DFT results

[r2SCAN meta-GGA] AuNi4Er (F-43m, #216): Curie temperature (Tc) without the contribution of 4f moments = 114 K, TMF (4f moments excluded) = 210 K, Curie-Weiss temperature ΘCW (4f moments not included) = 210 K, magnon bandwidth = 512 meV
[r2SCAN meta-GGA] Fe2B7 (Pbam, #55) (remark: metallic, and in good metals electrons carry most of the heat): Pugh's ratio B/G = 1.25, longitudinal elastic wave velocity (vl) = 10.7 km s⁻¹, transverse sound velocity = 6.66 km s⁻¹, average elastic wave velocity vm = 7.34 km s⁻¹, ΘD = 1135 K, minimum phonon thermal conductivity = 3.6 W/(m K)